tetragonal Mg-Pd-Ag-Zn compound Mg2Pd2AgZn5 [P4/mbm, #127]; r²SCAN; intensity reflection coefficient at 450 nm 68 %; intensity reflection coefficient at 550 nm 80 %; intensity reflection coefficient at 633 nm 82 %; intensity reflection coefficient at 650 nm 81 %